Calculated properties

crystal & case & method & remark & NQCC C_Q for ¹⁷O [MHz] \\
\hline
amorphous In-Ga mixed oxide with a molar In-to-Ga ratio of 1:2 & O atom (bonded to 1 In and 2 Ga; 2.83 Å from the defect) at an O vacancy (charge +2; the missing O was bonded to 2 In and 2 Ga; nearest metals In at 2.0 Å, Ga at 2.3 Å, Ga at 2.4 Å, In at 2.5 Å and In at 3.5 Å) & HSE06 on r²SCAN geometries & such values missed their lab check; a learned potential made the glass & 5.54 \\
amorphous 3:2:1 indium-gallium-zinc oxide & O atom (bonded to 3 In and 1 Ga; 3.68 Å from the defect) at interstitial H (charge -1; as a hydroxyl; nearest metals Ga at 2.4 Å, In at 2.8 Å, In at 3.0 Å, In at 3.2 Å and Ga at 3.2 Å) & HSE06 on r²SCAN geometries & such values missed their lab check; a learned potential made the glass; it may ionize in a larger cell; metals trap two of the electrons, and in HSE06 such forms are almost never as stable as charge +1; includes a lasting rearrangement of the glass & 2.44 \\